With GGA-PBEsol, we obtain for a C dopant on a N site (site 1 of 6) in indium aluminum nitride In5AlN6 [P3m1, no. 156] (substitution level 1/18) a substitution energy E_sub of 3.14 eV.

Calculations on a (010)-oriented surface of titanium iridium silicide TiIrSi2 [P2_1/m, no. 11] (6.0 Å thick) with GGA-PBEsol yield a workfunction of 4.72 eV.

With optB86b-vdW, we obtain for a (11-20)-oriented surface of L11 NiCu [R-3m, no. 166] (7.4 Å thick) a workfunction of 4.65 eV.

With GGA-PBE, we obtain for Li substituting for Cd (site 1 of 2) in MgCd2ZnO4 [P3m1] (1 in 8) (remark: doubtful: the moment doesn't fit the electron count, so bands are partly filled on this k-mesh) a calculated largest gap near EF of 0.636 eV and a calculated electronic gap between occupied and empty levels of 0.000 eV.